DFT results

Q: What does LC-ωPBE-D3(BJ)/SMD//B3LYP-D4 with no outer waters give for the aqueous conversion of [Hg(NH2OH)(OH)(H2O)2]⁺ (distorted seesaw, singlet, ligand bound by 1 amine N, protonated at O on N) to [Hg(NH2OH)(OH)]⁺ (linear, singlet, ligand bound by 1 amine N, protonated at O on N) (balanced by liquid water; ligand, in any protonation state: hydroxylamine) (remark: not checked against measurements)?
A: The standard-state Gibbs free energy change (25 °C) is -12.3 kJ/mol.

Task: estimate the HSE06 hybrid DFT result for an O vacancy with added H near the interface of monoclinic HfO2(001) on amorphous SiO2 (at a depth of 0.8 Å in monoclinic HfO2 from interface 2) (remark: one site in one model; includes a wider rearrangement of the stack; not checked against measurements).
Answer: binding energy of H relative to a free H atom (positive if bound), charge state -1 before and after binding 3.44 eV and binding energy (positive if bound) relative to a free H atom (Fermi level at the CBM of monoclinic HfO2) 3.44 eV